Simulation summary

* the reaction cyclo[CH2CH2CH2CH2CH2CH]* → cyclo[CH2CH2CH2CH2CHCH]* + H* on Mo(321): rev-vdW-DF2 r(C···H) of the scissile bond in the transition structure 1.53 Å, rigid-slab imaginary frequency at the first-order saddle point, given as a positive number 798 cm-1, net Bader charge of the adsorbate at the transition state -0.59 e, zero-point energy contribution to the forward activation barrier -0.14 eV
* hydroxylated m-ZrO2(-111) surface (4.5 bridging OH/nm²), reaction O-H* + Hf(NMe2)4 → O-Hf(NMe2)3* + HNMe2 (Hf(NMe2)4 = tetrakis(dimethylamido)hafnium) at a full inhibitor layer of bis(dimethylamino)dimethylsilane (bound by SiMe2(NMe2)2 + H* → SiC4H12N* + C2H7N; 2.3 per nm²), less one molecule per cell,, lateral cell area: 1.33 nm²: r²SCAN+rVV10 Bader charge on the reacting H atom in the transition state 0.56 e, Bader charge on the reacting Hf atom in the transition state 2.50 e, Bader charge on the reacting N atom in the transition state -1.22 e
* reaction 1/2 [RhCl(CO)2]2(g) + 3/2 [Al(CH3)2Cl]2(g) + 2 H2(g) → RhAl(s) + 2 Al(CH3)Cl2(g) + 2 CO(g) + 4 CH4(g): CCSD(T) with measured sublimation enthalpies and rev-vdW-DF2's formation energy of the solid ΔH_298K for the reaction -2.50 eV
* perovskite SrSnO3, (001) film at +3% biaxial strain, space group Pnma: HSE06 on r²SCAN+rVV10 geometries (remark: not checked against measurements) calculated Eg 3.21 eV
* wz-Al0.83Sc0.17N with a cation-site Gd concentration of 12.5%, zero external stress, single Al34Sc8Gd6N48 SQS cell, concerted ferroelectric switching via layered hexagonal geometry: PBEsol (remark: the same calculation in r2SCAN+rVV10 missed its lab check; real films switch at far lower fields) theoretical intrinsic coercivity from the steepest slope of the polarization-reversal path, forward 15.3 MV/cm, theoretical intrinsic coercivity from the steepest slope of the polarization-reversal path, backward 17.3 MV/cm
* MgO in Fm-3m, Cr on Mg's site: HSE06 (remark: less sure for a partly filled d or f shell; the host's gap may be too narrow; this method missed its lab check) (2+/+) charge transition level above the VBM 0.55 eV, (2+/+) charge transition level below the CBM 5.99 eV, (+/0) charge transition level above the VBM 4.46 eV, (+/0) charge transition level below the CBM 2.08 eV
* zinc blende silicon carbide, carbon-site niobium, defect charge +3, off-center Nb resembling an interstitial next to a vacancy, scattering by free carriers excluded, 1e20 defects per cm³: PBEsol (partly with r²SCAN force constants) + T-matrix and Boltzmann transport (remark: the same calculation in r2SCAN missed its lab check on dopants that give free carriers; the defect's scattering is probably a little low) average rate of phonon scattering by defects at 2 THz from bond-stiffness changes alone 0.68 ns⁻¹, average rate of phonon scattering by defects at 3 THz from bond-stiffness changes alone 4.4 ns⁻¹, average rate of phonon scattering by defects at 4 THz from bond-stiffness changes alone 23 ns⁻¹, average rate of phonon scattering by defects at 6 THz from bond-stiffness changes alone 260 ns⁻¹, average rate of phonon scattering by defects at 8 THz from bond-stiffness changes alone 200 ns⁻¹, average rate of phonon scattering by defects at 12 THz from bond-stiffness changes alone 220 ns⁻¹
* InGaZnO4 (amorphous), In atom (neighbours O at 2.05, 2.10, 2.17, 2.19 and 2.21 Å; nearest metal Ga at 2.97 Å; 2.49 Å from the defect) at an O vacancy (charge +1; the missing O was bonded to 3 In and 1 Zn; nearest metals In at 1.8 Å, Zn at 1.9 Å, In at 2.5 Å, In at 2.6 Å and Ga at 3.5 Å): HSE06 on r²SCAN geometries (remark: a learned potential made the glass; this form is never the stable one in HSE06) s-orbital spin population in the atom's PAW sphere -0.001 electrons, on-site p spin magnetisation within the PAW radius 0.000 electrons, d-orbital spin population in the atom's PAW sphere 0.001 electrons